First-principles data

Formula	Space group	System	Method	Remark	Result
TaRh2	No. 62	(001) surface plane, film thickness 4.1 Å	r²SCAN	-	mean distance to the nearest neighbour 2.425 Å; distance between the film's outermost nuclei 2.697 Å; shortest distance between two atoms 2.304 Å
Cd4Hg2Se5Te	No. 156	neutral H in an interstitial position, 48-atom cell, chemical potentials of the pure elements	r²SCAN	-	formation energy 1.4 eV
Sc4CdZnO8	No. 216	neutral Zn-on-Sc antisite, 28-atom cell, chemical potentials of the pure elements	r²SCAN	-	formation energy 7.6 eV
RbScGeCl6	No. 149	neutral missing Cl atom, 27-atom cell, chemical potentials of the pure elements	WC	doubtful: it includes the strain energy of another functional's geometry	formation energy 3.5 eV
Cr3Ru	P4/mmm	-	PBEsol	-	density of states within about 0.2 eV of the Fermi level 1.015 states/eV per atom; mean Fermi velocity 3.161 10⁵ m/s; spin polarisation near the Fermi level 12.65 %; shear modulus (Hill average) 128.8 GPa; Young's modulus (Hill average) 334.6 GPa; elastic constant C11 484.8 GPa
Mg2Zn4S5Te	P3	neutral Zn-on-Mg antisite (4-fold site), 36-atom cell, from the pure elements	r²SCAN+D3(BJ)-ATM	doubtful: it includes the strain energy of another functional's geometry	formation energy 1.5 eV
Li2PbGeSe4	I-42m	neutral Ge-on-Li antisite, 32-atom cell, from the pure elements	HSE06	doubtful: it includes the strain energy of another functional's geometry	formation energy 3.8 eV
rock-salt PbSe	-	Mo-for-Pb substitution, 1-in-16 replacement	PET-OMat-S (machine-learned potential)	-	substitution energy 2.4 eV
YNi2Cu4	-	slab cut parallel to the (101) plane, about 8 Å thick, orientation given in the ordered crystal's axes, with palladium in place of the outermost copper	HSE06	doubtful	density of states within about 0.2 eV of the Fermi level 0.412 states/eV per atom
Pt3Sn	No. 194	(0001) surface plane, film thickness 9.2 Å	PBEsol	-	density of states within about 0.2 eV of the Fermi level 0.730 states/eV per atom
antiperovskite Sr3SnO	Pm-3m	Ca substituting for Sr, 1 in 24	HSE06	-	computed gap between filled and empty levels 0.163 eV
Hf3S4Te2	No. 164	-	r²SCAN+D3(BJ)	-	lattice constant a 3.728 Å; lattice constant c 18.69 Å
Mg2ScZn	No. 139	(100) surface plane, film thickness 11.3 Å	PBEsol	-	surface energy 1.2 J/m2
Sc2Mn2SiGe	Pmn21	-	HISS	not the ground state	computed band gap 0.0 eV
CdInAsS	No. 160	(11-20) surface plane, film thickness 10.6 Å	LDA	-	ionization potential 5.5 eV
Mo5S7SeTe2	No. 8	-	rVV10	-	electron effective mass 0.72 m_e